Task: estimate the ωB97M-V/C-PCM//B3LYP-D4 result for the aqueous cleavage of the Si-Si bond of SiH2(OH)-SiH2BH3⁻ (a cluster model of boron-doped silicon) by F⁻ (3 further explicit waters, etchant at 1 mol/L, associative path) (remark: this method missed its lab check; continuum solvation is poor at so high a charge).
Answer: Gibbs energy barrier at 25 °C (largest rise from the reactants or any minimum reached first) 120.8 kJ/mol and log10 of the Eyring rate per bond in s⁻¹ (25 °C, 1 mol/L of etchant) -8.4

Q: What does transition-state theory on optB88-vdW//r2SCAN+rVV10 give for the reaction O-H* + Ru(EtCp)2 → O-Ru(EtCp)* + EtCpH (Ru(EtCp)2 = bis(ethylcyclopentadienyl)ruthenium) at a full inhibitor layer of acetylacetone (enol) (bound by Hacac + OH* → C5H7O2* + H2O; 3.6 per nm²) on a-Al₂O₃ with a surface OH coverage of 7.2 per nm² (1.11 nm² cell, gas at 10 Pa) (remark: not checked against measurements; crowded by its periodic images; from a constrained structure, not a true saddle; one patch of a glass that a learned potential made; the slab has a lower form; with estimated vibrations)?
A: The log10 of the rate constant of the reaction from the adsorbed state in s⁻¹ (250 °C) is -31.1.

Q: What does ωB97M-V/SMD//B3LYP-D4 give for Si-O bond breaking by H₃PO₄ in the water-solvated Si(CH₃)(OH)₂-OSi(OH)₃ cluster model of a low-permittivity organosilicate (3 further explicit waters, etchant at 1 mol/L, a second alternative to the lowest path found, associative path) (remark: this method missed its lab check)?
A: The Gibbs energy barrier at 25 °C (largest rise from the reactants or any minimum reached first) is 98.1 kJ/mol.

Task: estimate the r2SCAN+rVV10 result for the reaction O-H* + Ru(EtCp)2 → O-Ru(EtCp)* + EtCpH (Ru(EtCp)2 = bis(ethylcyclopentadienyl)ruthenium) on β-Si3N4(0001) with 6.0 OH and 6.0 NH per nm² (1.50 nm² cell) (remark: the slab has a lower form).
Answer: zero-point correction to the transition-state energy (relative to the separated reactants) 0.00 eV

Task: estimate the rev-vdW-DF2 result for subsurface B_i beneath Al/Sc-terminated Al₃Sc(111) (1.1 B atoms/nm², most stable site up to 2.15 Å deep) (remark: a host atom moved far off its site).
Answer: height of B above the clean surface's top atoms -0.74 Å, distance from B to the nearest Al 2.14 Å and Bader charge of B -2.51 e

Q: What does PBEsol on HSE06 geometries give for a pair made of Sn at the Ga position and the O self-interstitial (Sn_Ga–Oᵢ) in InGaZnO₄ (space group P2/m) (Ga and Zn ordered in rows, charge 0, spin 1/2, about C1 symmetry, nucleus: In with 6 O at 2.14 to 2.22 Å, 4.04 Å from the atom with the most spin) (remark: this charge is never the stable one; the isotropic part lacks core polarization)?
A: The isotropic ¹¹⁵In hyperfine coupling a is -16.0 MHz and the axial ¹¹⁵In hyperfine coupling b (A∥ = a + 2b) is 2.29 MHz.

Task: estimate the rev-vdW-DF2 result for the reaction Ru(cymene)(tmm)* → Ru(cyclo[C(C(CH3)2)CHCHC(CH3)CHCH])(tmm)* + H* on Ru(0001) (cymene: p-cymene, tmm: trimethylenemethane).
Answer: C-H distance in the transition state (breaking bond) 1.44 Å, magnitude of the transition state's imaginary frequency (rigid slab) 770 cm-1, net Bader charge on the adsorbate in the transition state -0.19 e and zero-point correction to the forward barrier -0.12 eV

Q: What does transition-state theory on rev-vdW-DF2//r2SCAN+rVV10 give for the reaction Mo(NMe2)4 → C8H23MoN4* + H* (by C-H scission, on the surface's metal atoms; Mo(NMe2)4 = tetrakis(dimethylamido)molybdenum) at a full inhibitor layer of aniline (bound by aniline → C6H6N* + ½ H2; 4.5 per nm²) on bare TiN(100) surface (1.78 nm² cell, gas at 10 Pa) (remark: not checked against measurements; from a constrained structure, not a true saddle; its electronic state is in doubt; the final products' energy is unknown; the inhibitors move aside, over an unknown barrier; with estimated vibrations)?
A: The log10 of the net rate per site in s⁻¹, ignoring competing reactions (150 °C) is -52.7, the log10 of the net rate per site in s⁻¹, ignoring competing reactions (250 °C) is -43.9 and the log10 of the net rate per site in s⁻¹, ignoring competing reactions (350 °C) is -38.0.

Q: What does LAK on r2SCAN geometries give for ZnO (hexagonal, P63mc) with 2.78% Br occupancy on the O site (1.2×10²¹ cm⁻³) (periodic array of neutral dopants, at the undoped r2SCAN lattice, no spin-orbit coupling) (remark: not checked against measurements)?
A: The shift of the valence band edge on doping (aligned at the host's cores) is 0.001 eV, the spectral weight kept by the valence band edge is 91 %, the share of the valence band edge on Br is 0.4 %, the shift of the conduction band edge on doping (aligned at the host's cores) is 0.027 eV, the spectral weight kept by the conduction band edge is 97 % and the share of the conduction band edge on Br is 0.9 %.

Task: estimate the DD-PBE0 result for F on O's site in amorphous In-Zn oxide (In:Zn = 1:2) (mean over sites) (remark: a learned potential made the glass; not checked against measurements; the sites that gave a value needn't be typical).
Answer: reaction energy of filling the O vacancy (negative if favourable) (from ½F2, charge 0 when empty and +1 when filled, Fermi level at the conduction band minimum) -4.09 eV

Q: What does r2SCAN+rVV10 give for tetragonal (P42/nmc) Hf0.5Zr0.5O2 with Al on 6.25% of the cation sites and Ta on 6.25% of the cation sites (stress-free, one quasi-random Hf14Zr14Al2Ta2O64 cell) (remark: this method missed its lab check; the tetragonal cell is distorted, and is tetragonal only on average; functionals disagree widely)?
A: The mean static permittivity (at fixed strain) is 33.0, the lowest principal static permittivity (at fixed strain) is 17.1, the middle principal static permittivity (at fixed strain) is 37.6 and the highest principal static permittivity (at fixed strain) is 44.2.

Q: What does PBEsol ΔSCF on r2SCAN+rVV10 geometries give for an I atom (bonded to 2 Zr of the surface) of reacted SiH2I2 (split into H2ISi (on O and Zr) and I (on Zr)) on clean (-111)-oriented monoclinic ZrO₂ surface (coverage 0.75 per nm²) (remark: its lab check passed, but had no case like this; other products may be lower)?
A: The core-level I 3d5/2 binding energy (from the vacuum level of the adsorbate-free surface, calibrated to one measured line) is 624.08 eV.

Q: What does PBEsol ΔSCF on r2SCAN+rVV10 geometries give for a C atom (in a molecule with no bond to the surface; bonded to H, N and C; one of 2 alike) of intact adsorbed pyrrole on α-cristobalite SiO2(101) with 4.9 single silanols per nm² (coverage 0.61 per nm²) (remark: its lab check passed, but had no case like this)?
A: The core-level C 1s binding energy (from the vacuum level of the adsorbate-free surface, calibrated to one measured line) is 290.68 eV.

Q: What does DFT (PBEsol) give for MgO in the B1 (NaCl) phase ((111) film at -1% biaxial strain, space group R-3m, pseudocubic axes a ≤ b ≤ c, single domain at 0 K and fixed strain) (remark: not checked against measurements; r2SCAN+rVV10 misses the rise in permittivity seen in real (Be,Mg)O films)?
A: The mean static permittivity is 9.63, the static permittivity normal to the film is 9.65, the static permittivity along a is 9.63, the static permittivity along b is 9.63 and the static permittivity along c is 9.63.

Task: estimate the HSE06-D3(BJ)//r2SCAN+rVV10 result for the reaction P (adatom) + Si (top layer) → P (top layer) + Si (adatom) (incorporation of an adatom) on unpassivated, adsorbate-free Si(001) surface, 2×1 (2.36 nm² cell) (remark: not checked against measurements).
Answer: incorporation energy (negative if favourable) -0.37 eV

Q: What does DFT (PBEsol) give for Cl substituting for Al at the coincidence interface of Al3Sc(111) with N-terminated TiN(111) (one solute atom per 0.87 nm², matched at 1:4 surface cells, rotated by 0°, TiN strained by -3.4% and -3.4%) (remark: not checked against measurements; an idealized interface, with no sites tried inside the TiN)?
A: The segregation energy from a substitutional site in bulk Al3Sc (negative if bound) (most stable site) is -0.55 eV.

Task: estimate the r2SCAN+rVV10 result for one H2 molecule in HfO₂ glass (at one cell's bottleneck, in a ring of 4 Hf and 4 O atoms, centred 1.28 Å from the nearest atom of the undisturbed glass, closest contact H to O 1.48 Å, at the transition state) (remark: a learned potential made the glass; bonds of the glass change; for the intact gas, which may also react with the glass).
Answer: harmonic wavenumber of the guest with the glass held still (highest mode) 3740 cm-1, harmonic wavenumber of the guest with the glass held still (2nd highest mode) 1370 cm-1, harmonic wavenumber of the guest with the glass held still (3rd highest mode) 1190 cm-1, harmonic wavenumber of the guest with the glass held still (4th highest mode) 960 cm-1 and harmonic wavenumber of the guest with the glass held still (5th highest mode) 730 cm-1

Task: estimate the detailed balance with unit sticking on r2SCAN+rVV10//rev-vdW-DF2 result for AlH2(dmap) adsorbed on Cu(111) (dmap: 1-dimethylamino-2-propoxide) (remark: the same calculation in rev-vdW-DF2 missed its lab check on binding energies; some starts fell apart, so it may be short-lived).
Answer: log10 of the desorption rate constant in s⁻¹ (200 °C) -4.4, log10 of the desorption rate constant in s⁻¹ (300 °C) -0.6 and log10 of the desorption rate constant in s⁻¹ (400 °C) 2.0

Q: What does r2SCAN molecular dynamics give for the recoil ejection of Cl from the surface of (111)-oriented Si slab with one Si-H bond per top atom, to which 2.6 HCl per nm² is then added (kick along the outward normal to the Cl atom, which has 1 Cl-Si bond to the surface and is outermost, 1.15 nm² cell at 0 K, one trajectory after a recoil of 3.997 eV)?
A: The force pulling the Cl back (at 12.9 fs) is 1.74 eV/Å, the force pulling the Cl back (at 23.67 fs) is 2.24 eV/Å, the force pulling the Cl back (at 39.07 fs) is 2.47 eV/Å, the force pulling the Cl back (at 65.47 fs) is 0.51 eV/Å, the force pulling the Cl back (at 98.47 fs) is 1.59 eV/Å and the force pulling the Cl back (at 212.87 fs) is -1.47 eV/Å.

Task: estimate the r2SCAN with semicore states result for an O atom (bonded to 3 Ga and 1 Zn at 1.93 to 2.09 Å) in amorphous In-Ga-Zn oxide (In:Ga:Zn = 1:3:2) (defect-free, quenched sample 2) (remark: such values missed their lab check; a learned potential made the glass; the sign means little, as η is near 1).
Answer: quadrupole coupling C_Q of ¹⁷O 1.64 MHz

Task: estimate the ωB97X-D3(BJ) result for gaseous Si(NHMe)⁻ (triplet, anion of: (methylamido)silicon) (remark: a ground state's spin is unsure; the ion is at best metastable).
Answer: Hirshfeld charge on the Si atom -0.64 e, Hirshfeld charge on the methylamido ligand -0.36 e, Hirshfeld spin population on the Si atom 1.73 and Hirshfeld spin population on the methylamido ligand 0.27

Task: estimate the PBE0-D3(BJ)//ωB97X-D3(BJ) result for the gas-phase dissociative ionization e⁻ + WO2S → WOS + O⁺ + 2 e⁻ (remark: not checked against measurements; a ground state's spin is unsure).
Answer: thermochemical threshold energy at 0 K 20.13 eV

Q: What does rev-vdW-DF2 give for an ordered monolayer of the phosphonic acid C18H39O3P (R-PO(OH)2 → RPO3H* + ½ H2, R = octadecyl) on bare Mo(110) substrate (3.58 molecules per nm², 1 per cell)?
A: The number of gauche bonds in the tails is 0 per cell, the mean number of bonds to the surface is 3 per molecule and the mean bond length from the molecule's O to the surface's Mo is 2.24 Å.

Q: What does r2SCAN meta-GGA give for the non-symmetric 104° grain boundary on (2 -3 5)_1/(-1 0 -1)_2 in NiSi of the MnP type (remark: may depend on the cell's size)?
A: The radius of the largest interstitial hole, to the nearest nucleus is 2.14 Å.